When Na3MnCPO7 in P21/m (+2% uniaxial strain along [001]) is calculated with mBJ, the net moment is 0.38 μB/atom.
We ran LDA on tetragonal PbTiO₃ (+3% isotropic strain within the (001) plane) and found that its calculated smallest direct gap is 1.735 eV.
When ordered Sn₀.₇₅Si₀.₂₅O₂ in P2/m (at 5 GPa) is calculated with r²SCAN, the mean electron mass is 0.26 m_e.
When AgAlTe2 in R-3m is calculated with SevenNet-l3i5 (machine-learned potential), the energy of formation is -0.21 eV/atom.
We ran SevenNet-0 (machine-learned potential) on Cd3F2Br4 in I4/mmm (+1.6% biaxial strain in the (001) plane) and found that its energy relative to the unstrained cell is 2.604 meV/atom and its mean in-plane stress, positive in tension is 0.791 GPa.
When ordered AlSb₀.₂₅As₀.₇₅ in P-43m (+2.25% isotropic strain within the (001) plane) is calculated with GGA-PBEsol, the density is 3.782 g/cm³, the mean distance to the nearest neighbour is 2.517 Å, the shortest distance from As to its first shell of neighbours is 2.501 Å, the longest distance from As to its first shell of neighbours is 2.504 Å and the strain normal to the (001) plane is -2.347 %.
When CdSn₅O₆ in Pmm2 (-1.5% isotropic strain within the (001) plane) is calculated with LDA, the energy relative to the unstrained cell is 3.698 meV/atom and the mean in-plane stress, positive in tension is -2.520 GPa.
When Pb3TiZr2O9 in Cmmm is calculated with WC, the energy of formation is -2.54 eV/atom.
When NiAl in R-3m is calculated with GGA-PBE, the density of states within about 0.2 eV of the Fermi level is 0.410 states/eV per atom and the mean Fermi velocity is 6.225 10⁵ m/s.
When TlGaSeTe in Fmmm (+1% axial strain in the [100] direction) is calculated with HSE06@PBE, the calculated smallest direct gap is 0.877 eV.
We ran GGA-PBE on Cd₄HgZnS₆ in Cm and found that its hole mass (harmonic mean over directions) is 0.256 m_e.
We ran PBE0@PBE on a two-dimensional crystal of MoSe₂ and found that its ionization energy is 5.79 eV.